{"formula": "OH-terminated amorphous HfO2 (6.7 OH nm⁻²)", "case": "reaction O-[C3H9Si]* + ZrCp(NMe2)3 → O-Zr(C5H5)(NMe2)2* + [C3H9Si]NMe2 (ZrCp(NMe2)3 = (cyclopentadienyl)tris(dimethylamido)zirconium) at a full inhibitor layer of (dimethylamino)trimethylsilane (bound by SiMe3(NMe2) + H* → SiC3H9* + C2H7N; 2.5 per nm²), less one molecule per cell,, A = 1.19 nm² per cell", "xc": "r2SCAN+rVV10", "remark": "not checked against measurements; from a constrained structure, not a true saddle; one patch of a glass that a learned potential made", "transition-state energy (relative to the separated reactants) [eV]": 0.62, "activation barrier (from the adsorbed state) [eV]": 1.76}
{"formula": "clean (100) surface of TiN", "case": "reaction [C6H9]* + RuO4 → [C6H9]O2RuO2* at a full inhibitor layer of 1-hexyne (bound by BuCCH → C6H9* + ½ H2; 5.6 per nm²), less one molecule per cell,, A = 1.78 nm² per cell", "xc": "optB88-vdW//r2SCAN+rVV10", "remark": "not checked against measurements; an unconfirmed saddle; its electronic state is in doubt; other bonds change too", "transition-state energy (relative to the separated reactants) [eV]": -4.03}
{"formula": "clean tungsten (110) surface", "case": "reaction C6H9* + H2O → BuCCH + OH* at a full inhibitor layer of 1-hexyne (bound by BuCCH → C6H9* + ½ H2; 5.4 per nm²), A = 1.48 nm² per cell", "xc": "r2SCAN+rVV10", "remark": "this method missed its lab check on layers' densities and losses", "activation barrier (from the adsorbed state) [eV]": 0.40, "transition-state energy (relative to the separated reactants) [eV]": -0.05, "reaction energy (from the separated reactants to the adsorbed products) [eV]": -1.59, "reaction energy (from the separated reactants to the separated products) [eV]": 2.90, "desorption energy of the gaseous product [eV]": 4.50}
{"formula": "methyl-terminated amorphous SiO2 with residual OH (2.8 Si-CH3 and 1.4 OH per nm²), a model of SiOCH", "case": "reaction O-H* + AlHMe2 → O-AlHMe* + CH4 (AlHMe2 = hydridodimethylaluminium) at a full inhibitor layer of (dimethylamino)trimethylsilane (bound by SiMe3(NMe2) + H* → SiC3H9* + C2H7N; 0.7 per nm²), supercell area 1.45 nm², p_gas = 10 Pa", "xc": "transition-state theory on optB88-vdW//r2SCAN+rVV10", "remark": "not checked against measurements; one patch of a glass that a learned potential made; the slab may have a lower form; with estimated vibrations", "log10 of the rate constant of the reaction from the adsorbed state in s⁻¹ (250 °C)": -0.8}
{"formula": "0.25 ML O(hcp)/Ru(0001) in the (2×2) phase", "case": "tricarbonyl(trimethylenemethane)ruthenium adsorbed on a full inhibitor layer of aniline (bound by aniline → C6H6N* + ½ H2; 4.0 per nm²), supercell area 1.76 nm², p_gas = 10 Pa", "xc": "transition-state theory on rev-vdW-DF2//r2SCAN+rVV10", "remark": "not checked against measurements; with estimated vibrations", "log10 of the equilibrium fractional coverage by the intact molecule, ignoring reactions (250 °C)": -10.9}